DFT results

At the r2SCAN+D3(BJ)-ATM level, Zr2Ti2VN5 [I4mm] shows a DOS within ~0.4 eV of EF of 0.505 states/eV per atom.

At the HSE level, the (100) surface of LaSeO3F [P-1] (9.2 Å film) shows an E_surf of 0.4 J/m2.

At the r²SCAN level, a neutral interstitial O atom (O_i) in HfTa3C2 [P6_3/mmc, No. 194] (48-atom cell, μi = μi(pure element)) shows a formation energy of -4.8 eV.

At the r2SCAN+rVV10 level, a neutral vacant Mo site (VMo) (site 1 of 2) in Ta2Mo2Se5Te3 [P1, No. 1] (periodic cell with 24 atoms) shows an average outward displacement of the defect's nearest neighbors of 0.018 Å and a largest atomic shift in the host crystal of 0.595 Å.

At the GGA-PBEsol level, a neutral interstitial H atom (H_i) in K3CoN6O12 [Fm-3, No. 202] (44-atom cell, μi = μi(pure element)) shows a formation energy of 0.5 eV.

According to r2SCAN+rVV10, ordered Hf0.5Ti0.5Ni [P2_1/m, No. 11] has a mean atomic volume of 15 A^3/atom.

According to HISS, a film with its surfaces parallel to the (010) planes of AgInTiS3 (film thickness ~8 Å, plane indexed on the ordered lattice, Li replacing the outermost In atoms) (remark: doubtful: this k-mesh is coarse for a metal) has an IP of 5.1 eV.

According to DFT-LDA, D019 MoIr3 has a DOS within ~0.4 eV of EF of 0.638 states/eV per atom.

At the r²SCAN level, the (10-10) surface of Cs2ThI6 [P-3m1, No. 164] (7.2 Å thin film) shows an EA of 2.3 eV.

According to HSE03, the (110) surface of Fe2IrAl3 [P4/mmm, No. 123] (8.2 Å thin film) has a DOS within ~0.2 eV of EF of 0.200 states/eV per atom, a spin polarisation of the electronic states near the Fermi level of 16.49 % and a largest atomic spin magnetic moment of 3.002 μB.

According to DFT-LDA, substitutional Au on the Al site (AuAl) in NiAs-type AlP [P6_3/mmc, No. 194] (substitution level 1/18) has a DOS within ~0.4 eV of EF of 0.211 states/eV per atom.

At the MVS level, substitutional Ga on the Al site (GaAl) in SrScPd2Al [I-4m2, No. 119] (substitution level 1/5) shows a DOS within ~0.4 eV of EF of 0.683 states/eV per atom.

At the WC level, substitutional Pt on the Co site (PtCo) (6-fold site) in YCo4Al [P-6m2, No. 187] (substitution level 1/24) (remark: doubtful: it includes the strain energy of another functional's geometry) shows a ΔE_sub of -0.8 eV.

At the r²SCAN level, Ir8Rh [I4/mmm] shows a DOS within ~0.2 eV of EF of 0.883 states/eV per atom.

At the DFT-LDA level, the (101) surface of Zr4CoPd [P4/mcc, No. 124] (4.1 Å thin film) (remark: doubtful: it includes the strain energy of another functional's geometry) shows an E_surf of 2.1 J/m2.

At the HSE level, the (010) surface of Ta4CN [C2/m, No. 12] (4.6 Å thin film) shows an electron work function of 3.6 eV.